DFT results

Formula  Space group  Theory  Refraction index
Cl4 Pd1 Tl2  #123  r²SCAN, of the electrons alone  1.913